Computed values

r2SCAN+rVV10 shifted to the HSE06 gap gives C12H10BiI3N2 in P-1 a refractive index at 589 nm (at 39° from c) of 2.10, a refractive index at 589 nm (at 23° from b) of 2.23 and a refractive index at 589 nm (at 15° from a) of 2.44. r2SCAN shifted to the HSE06 gap+SOC predicts that TlH3F4 in R-3c has a refractive index at 589 nm (across c) of 1.57 and a refractive index at 589 nm (along c) of 1.55. r2SCAN shifted to the HSE06 gap gives GePO5H in P21/c a refractive index at 589 nm (at 12° from c) of 1.69, a refractive index at 589 nm (at 18° from a) of 1.70 and a refractive index at 589 nm (along b) of 1.72. r2SCAN+rVV10 shifted to the HSE06 gap predicts that ilmenite-type SnTiO3 has a refractive index at 589 nm (across c) of 2.58 and a refractive index at 589 nm (along c) of 2.39. r2SCAN shifted to the HSE06 gap gives Ag3InI6O18 in P-1 a refractive index at 589 nm (nearly perpendicular to the bc plane) of 2.05, a refractive index at 589 nm (at 18° from c) of 2.10 and a refractive index at 589 nm (at 33° from b) of 2.17. r2SCAN shifted to the HSE06 gap predicts that TiZnY2O6 in P21/c has a refractive index at 589 nm (at 15° from c) of 2.11, a refractive index at 589 nm (at 19° from a) of 2.15 and a refractive index at 589 nm (along b) of 2.17. r2SCAN shifted to the HSE06 gap predicts that ZrKS2F in P21/m has a refractive index at 589 nm (nearly perpendicular to the bc plane) of 2.03, a refractive index at 589 nm (at 8° from c) of 2.31 and a refractive index at 589 nm (along b) of 2.69. r2SCAN+rVV10 shifted to the HSE06 gap predicts that In2Se5 in C2/c has a refractive index at 589 nm (nearly perpendicular to the bc plane) of 3.12, a refractive index at 589 nm (along b) of 3.25 and a refractive index at 589 nm (at 8° from c) of 3.35. r2SCAN shifted to the HSE06 gap predicts that Ti3CrGaSe8 in R3m has a refractive index at 589 nm (across c) of 3.64 and a refractive index at 589 nm (along c) of 3.36. r2SCAN+rVV10 shifted to the HSE06 gap predicts that In2Na2Te3S in C2 has a refractive index at 589 nm (at 12° from a) of 2.64, a refractive index at 589 nm (along b) of 2.65 and a refractive index at 589 nm (at 20° from c) of 2.71. r2SCAN+rVV10 shifted to the HSE06 gap gives NpSrTl2S4 in P2/m a refractive index at 589 nm (at 35° from a) of 2.69, a refractive index at 589 nm (along b) of 2.83 and a refractive index at 589 nm (at 17° from c) of 2.88. r2SCAN+rVV10 shifted to the HSE06 gap gives InSnF3 in Cm a refractive index at 589 nm (at 43° from c) of 2.11, a refractive index at 589 nm (along b) of 2.25 and a refractive index at 589 nm (at 11° from a) of 2.32. r2SCAN+rVV10 shifted to the HSE06 gap predicts that CaAgNa2Br5 in Cmc21 has a refractive index at 589 nm (along a) of 1.80, a refractive index at 589 nm (along b) of 1.82 and a refractive index at 589 nm (along c) of 1.82. r2SCAN+U+rVV10 shifted to the HSE06 gap gives Tl2WCl6 in I4/mmm a refractive index at 589 nm (across c) of 2.39 and a refractive index at 589 nm (along c) of 2.21. r2SCAN shifted to the HSE06 gap gives Na2CaPbF8 in Pmmm a refractive index at 589 nm (along a) of 1.55, a refractive index at 589 nm (along b) of 1.54 and a refractive index at 589 nm (along c) of 1.59. r2SCAN shifted to the HSE06 gap gives ZnAgSrF6 in C2/c a refractive index at 589 nm (at 40° from c) of 1.47, a refractive index at 589 nm (at 42° from a) of 1.57 and a refractive index at 589 nm (along b) of 1.64. r2SCAN shifted to the HSE06 gap predicts that Pt2BiLiO4 in P4/nmm has a refractive index at 589 nm (across c) of 3.64 and a refractive index at 589 nm (along c) of 3.20. r2SCAN+rVV10 shifted to the HSE06 gap predicts that CdAgKS2 in P2/c has a refractive index at 589 nm (along b) of 2.28, a refractive index at 589 nm (at 3° from a) of 2.31 and a refractive index at 589 nm (nearly perpendicular to the ab plane) of 2.35. r2SCAN+rVV10 shifted to the HSE06 gap predicts that C16H14CaN2O4 in C2/c has a refractive index at 589 nm (at 16° from a) of 1.58, a refractive index at 589 nm (along b) of 1.91 and a refractive index at 589 nm (at 30° from c) of 2.15. r2SCAN shifted to the HSE06 gap predicts that NiRaIO6 in P312 has a refractive index at 589 nm (across c) of 2.23 and a refractive index at 589 nm (along c) of 1.94. r2SCAN shifted to the HSE06 gap predicts that TlPuO3(SeO3) in P1 has a refractive index at 589 nm (at 39° from a) of 1.98, a refractive index at 589 nm (at 23° from c) of 2.16 and a refractive index at 589 nm (at 44° from b) of 2.52. r2SCAN+rVV10 shifted to the HSE06 gap gives Mg(NH3)2Br2 in Pnma a refractive index at 589 nm (along a) of 1.71, a refractive index at 589 nm (along b) of 1.73 and a refractive index at 589 nm (along c) of 1.71. r2SCAN shifted to the HSE06 gap gives CuAg3S2 in I41/a a refractive index at 589 nm (across c) of 3.40 and a refractive index at 589 nm (along c) of 3.19. r2SCAN+U shifted to the HSE06 gap gives perovskite holmium chromite a refractive index at 589 nm (along a) of 2.15, a refractive index at 589 nm (along b) of 2.11 and a refractive index at 589 nm (along c) of 2.14. r2SCAN shifted to the HSE06 gap predicts that CuCa2F8 in C2/m has a refractive index at 589 nm (along b) of 1.78, a refractive index at 589 nm (at 41° from c) of 1.95 and a refractive index at 589 nm (at 21° from a) of 2.16. r2SCAN shifted to the HSE06 gap gives Rh2ScNa3O6 in C2/m a refractive index at 589 nm (perpendicular to the ab plane) of 2.03, a refractive index at 589 nm (along a) of 2.28 and a refractive index at 589 nm (along b) of 2.28. r2SCAN+rVV10 shifted to the HSE06 gap gives MgHSe in C2/m a refractive index at 589 nm (nearly perpendicular to the ab plane) of 1.95, a refractive index at 589 nm (at 8° from a) of 2.00 and a refractive index at 589 nm (along b) of 2.02. r2SCAN shifted to the HSE06 gap gives IrLi6RbO6 in R-3m a refractive index at 589 nm (across c) of 2.37 and a refractive index at 589 nm (along c) of 2.15. r2SCAN shifted to the HSE06 gap gives LiBaYO3 in Cmcm a refractive index at 589 nm (along a) of 1.95, a refractive index at 589 nm (along b) of 1.92 and a refractive index at 589 nm (along c) of 1.90. r2SCAN+U+rVV10 shifted to the HSE06 gap gives FeH2C8O8F12 in P-1 a refractive index at 589 nm (at 12° from b) of 1.47, a refractive index at 589 nm (at 37° from a) of 1.52 and a refractive index at 589 nm (at 37° from c) of 1.56. r2SCAN+U shifted to the HSE06 gap predicts that NbTi3O8 in C2/m has a refractive index at 589 nm (at 44° from c) of 2.41, a refractive index at 589 nm (at 4° from b) of 2.81 and a refractive index at 589 nm (at 44° from a) of 2.90. r2SCAN shifted to the HSE06 gap gives SrCoOSe in P63mc a refractive index at 589 nm (across c) of 2.31 and a refractive index at 589 nm (along c) of 2.12.